Within LDA, a Se atom occupying a N lattice site (Se(N)) (6-fold site) in CaTiN2 (Pmmn) (1 in every 16 substituted) is found to have a theoretical maximum gap around the Fermi energy of 0.596 eV and a theoretical ε(lowest unoccupied) − ε(highest occupied) of 0.000 eV. Neutral interstitial Sb (Sb(i)) in RbSbTe2 (R3m) (periodic cell with 28 atoms) was studied in HSE (remark: doubtful), where its theoretical maximum gap around the Fermi energy equals 0.470 eV. A Te atom occupying an As lattice site (Te(As)) in chalcopyrite zinc silicon arsenide (I-42d) (1 in every 16 substituted) was studied in HSE, where its theoretical maximum gap around the Fermi energy equals 1.439 eV and its theoretical ε(lowest unoccupied) − ε(highest occupied) equals 0.000 eV. Measurements on undoped ZnSiAs2 (chalcopyrite, I-42d) find a band gap of 1.7 eV (298 K). A neutral vacancy on the Al sublattice (V(Al)) (site 2 of 2) in LiAgAl2Se4 (I-4) (periodic cell with 32 atoms) was studied in HSE (remark: doubtful: the run may have ended in a false, metastable or unconverged electronic or spin state), where its theoretical maximum gap around the Fermi energy equals 2.608 eV, its theoretical ε(lowest unoccupied) − ε(highest occupied) equals 0.000 eV, its total spin moment ms of the cell equals 1 Bohr magnetons and its largest single-site spin moment (m_max) equals 0.114 Bohr magnetons. A neutral Sb-on-Lu antisite in Ba2LuSbO6 (Fm-3m) (40-atom cell) was studied in HSE, where its theoretical maximum gap around the Fermi energy equals 3.283 eV and its theoretical ε(lowest unoccupied) − ε(highest occupied) equals 3.283 eV. Within r²SCAN, a neutral vacancy on the Ag sublattice (V(Ag)) in NaAg3S2 (Fd-3m) (periodic cell with 24 atoms) is found to have a theoretical maximum gap around the Fermi energy of 1.446 eV and a theoretical ε(lowest unoccupied) − ε(highest occupied) of 0.000 eV. PbBrI (R-3m) was studied in evGW@r²SCAN, where its theoretical maximum gap around the Fermi energy equals 3.327 eV and its theoretical ε(lowest unoccupied) − ε(highest occupied) equals 3.327 eV. Within HSE, an Au atom occupying a Cu lattice site (Au(Cu)) in Ag2CuPTe4 (I-4) (1 in every 4 substituted) is found to have a theoretical maximum gap around the Fermi energy of 0.598 eV and a theoretical ε(lowest unoccupied) − ε(highest occupied) of 0.598 eV. Within vdW-DF2, SrClBr (P4/nmm) is found to have a theoretical maximum gap around the Fermi energy of 4.104 eV and a theoretical ε(lowest unoccupied) − ε(highest occupied) of 4.104 eV. A P atom occupying a S lattice site (P(S)) (site 2 of 6) in Pb3Cd5S6Te2 (Cm) (1 in every 12 substituted) was studied in rev-vdW-DF2, where its theoretical maximum gap around the Fermi energy equals 0.793 eV and its theoretical ε(lowest unoccupied) − ε(highest occupied) equals 0.000 eV. Within HSE, In8PAs7 (Amm2) is found to have a theoretical maximum gap around the Fermi energy of 0.482 eV and a theoretical ε(lowest unoccupied) − ε(highest occupied) of 0.482 eV. Within HSE, a Zr atom occupying a Te lattice site (Zr(Te)) in alpha-tellurium dioxide (1 in every 8 substituted) is found to have a theoretical maximum gap around the Fermi energy of 3.918 eV and a theoretical ε(lowest unoccupied) − ε(highest occupied) of 3.918 eV. When undoped TeO2 (α, P41212) is measured, the optical gap is 3.75 eV.